DFT results

crystal & system & method & remark & dissociation energy into adsorbed 2-atom and 2-atom clusters [eV] \\
\hline
4-atom Ti cluster on CH$_{3}$-covered Si(111) with full coverage of one CH$_{3}$ on each top-layer Si atom & lowest-energy isomer identified, without surface reaction & rev-vdW-DF2 & the same calculation in r2SCAN+rVV10 missed its lab check; includes a change of depth between the clusters; a much lower form may have been missed; rests on an intact structure that is metastable against reacting with the surface; the flat form may be barely stable, or a saddle & 1.92 \\